Computed values

sinoite (Si2N2O), boron–aluminum complex (BSi–AlSi), q = +1, S = 3/2, approximately C1 symmetry
functional: PBEsol on HSE06 geometries
summed spin population Σρ(Al): 0.00 electrons
summed spin population Σρ(B): -0.01 electrons
summed spin population Σρ(N): 2.61 electrons
summed spin population Σρ(O): 0.39 electrons
summed spin population Σρ(Si): 0.01 electrons

wurtzite AlN, vacancy–scandium complex (VN–ScAl), Q = 0, S = 1/2, point group ~Cs
functional: HSE06
summed spin population Σρ(Al): 0.43 electrons
summed spin population Σρ(N): 0.21 electrons
summed spin population Σρ(Sc): 0.36 electrons